[r²SCAN] Zr5OsC3 [P4/nmm]: mean atomic volume = 15.4 Å³/atom
[PBEsol] half-Heusler LiMgAs: magnetic moment per atom = 0.00 μB per atom